Calculated properties

corundum (alumina), (La_Al + Zr_Al) complex, most stable geometry for each charge state by r²SCAN (remark: not checked against measurements) -> defect relaxation volume for q = 0 31.1 Å³
4H-SiC (space group P63mc), B on C's site next to Cl on C's site, in its lowest form at each charge by r²SCAN (remark: not checked against measurements) -> defect relaxation volume for q = 0 16.8 Å³, biaxial strain coefficient of the formation energy, (001) plane, tensile strain positive, charge state q = 0 -470 meV/%, dE_f/dε for uniaxial stress ∥ [100] (ε > 0 in tension, q = 0, min. over orientations) -202 meV/%, highest slope of formation energy vs. tensile strain among defect orientations, uniaxial stress along [100], charge 0 -161 meV/%